First-principles data

According to hybrid DFT (HSE06), an N atom (bonded to 4 Ga at 1.86 to 1.95 Å; 1.9 Å from the defect's centre; 1.6 Å into the GaN from the interface at the Ga face (0001) of GaN) at a Ga dangling bond (backed by three N) (charge +1; 1.1 Å into the GaN from the interface at the Ga face (0001) of GaN) in a stack of SiO2/GaN structure with polar interfaces (remark: one small model of the interface) has an IAO partial charge on N in the ground state of -0.88 e.

At the hybrid DFT (HSE06) level, an N atom (bonded to 2 Al at 1.90 to 1.91 Å and 2 Ga at 1.95 to 1.97 Å; 3.2 Å from the defect's centre; 4.1 Å into the Al0.25Ga0.75N from the interface at the Ga face (0001) of Al0.25Ga0.75N) at an N vacancy (charge +1; 4.0 Å into the Al0.25Ga0.75N from the interface at the Ga face (0001) of Al0.25Ga0.75N) in a stack of Al2O3 film on the Al0.25Ga0.75N(0001) substrate (remark: one small model of the interface; the glass has partly ordered) shows an IAO partial charge on N in the ground state of -0.95 e.

According to hybrid DFT (HSE06), an N atom (bonded to 3 Ga at 1.87 to 2.00 Å and 1 Al at 1.94 Å; 3.2 Å from the defect's centre; 1.0 Å into the Al0.25Ga0.75N from the interface at the Ga face (0001) of GaN) at an N vacancy (charge +3; 1.6 Å into the GaN from the interface at the Ga face (0001) of GaN) in a stack of fully strained Al0.25Ga0.75N on (0001) GaN (remark: one small model of the interface; the alloy is an ordered stand-in) has an IAO partial charge on N in the ground state of -0.89 e.

According to hybrid DFT (HSE06), an N atom (bonded to 1 H at 1.01 Å and 2 Si at 1.67 to 1.72 Å; 5.7 Å from the defect's centre; 1.5 Å into the amorphous Si3N4 from the interface) at an N vacancy (charge 0; spin moment 1 μB; 1.2 Å into the amorphous Si3N4 from the interface) in a stack of Si3N4/Si(111) (remark: one small model of the interface) has an IAO partial charge on N in the ground state of -1.04 e.